At the r2SCAN level, D019 MoIr3 (biaxially strained by -1.5% in the (0001) plane) shows a theoretical band gap of 0.00 eV. At the HSE06+D3 level, CO2 (carbon dioxide) (space group P42/mnm) (at 1 gigapascals) shows a theoretical band gap of 8.38 eV.